First-principles data

- monoclinic sodium hexafluoroscandate: r2SCAN net magnetization 0.0 Bohr magnetons per atom